DFT results

At the LDA level, HfPtSe3Te [P3m1] shows a density of states within about 0.2 eV of the Fermi energy of 0.207 states/eV per atom. At the GGA-PBEsol level, La3Ge [Pm-3m, no. 221] (using the La3Sn cell parameters) shows a density of states within about 0.2 eV of the Fermi energy of 1.309 states/eV per atom, an orientationally averaged unscreened plasma frequency of 4.379 eV and a (ρλ)_avg over directions of 10.44 10⁻¹⁶ Ω m². At the HSE level, BaMgPd2Cd2 [P-3m1] (on the lattice of BaMgPd2Zn2) shows a density of states within about 0.2 eV of the Fermi energy of 0.335 states/eV per atom. According to rVV10+SOC, TiNb2Mn3 [P4/mmm, no. 123] (uniaxial strain ε = +1% along [100]) has a density of states within about 0.2 eV of the Fermi energy of 0.720 states/eV per atom, a largest atomic spin magnetic moment of 0.160 Bohr magnetons and a maximum on-site orbital magnetic moment (absolute value) of 0.005 Bohr magnetons. According to r²SCAN, Sr2NiAl2Ga [P-6m2, no. 187] (using the Sr2PdAl2Ga cell parameters) has a density of states within about 0.2 eV of the Fermi energy of 0.699 states/eV per atom. According to HSE, ScRhCu4 [F-43m, no. 216] has a density of states within about 0.2 eV of the Fermi energy of 0.508 states/eV per atom. According to GGA-PBEsol, iron thiochromite (FeCr2S4) [C2/m, no. 12] (under 3 GPa pressure) has a density of states within about 0.2 eV of the Fermi energy of 0.622 states/eV per atom. At the r2SCAN+rVV10 level, VPd2Al [Fm-3m, no. 225] (using the VNi2Al cell parameters) shows a density of states within about 0.2 eV of the Fermi energy of 0.722 states/eV per atom, a ⟨vF⟩ of 3.547 10⁵ m/s, a spin polarization near the Fermi level of 40.21 % and a largest atomic spin magnetic moment of 1.711 Bohr magnetons. According to LDA, NbPd2 [I4/mmm, no. 139] has a density of states within about 0.2 eV of the Fermi energy of 0.721 states/eV per atom and a ⟨vF⟩ of 3.267 10⁵ m/s. At the rSCAN level, Sc2TeSe [P-6m2, no. 187] (+4.5% axial strain along [0001] at fixed cross-section) shows a density of states within about 0.2 eV of the Fermi energy of 0.760 states/eV per atom, a ⟨vF⟩ of 2.886 10⁵ m/s, an energy relative to the unstrained structure of 18.09 meV/atom and a stress along the uniaxial loading direction (positive for tension) of 5.500 GPa. According to HSE, Co2AlGa2 [P-3m1] has a density of states within about 0.2 eV of the Fermi energy of 0.552 states/eV per atom, an arithmetic mean of the Voigt and Reuss shear moduli of 74.15 GPa, a VRH Young's modulus of 192.2 GPa, a c11 of 260.4 GPa, a c12 of 113.0 GPa and a c13 of 82.91 GPa. According to LDA, V5Au [Cmmm] has a density of states within about 0.2 eV of the Fermi energy of 0.964 states/eV per atom.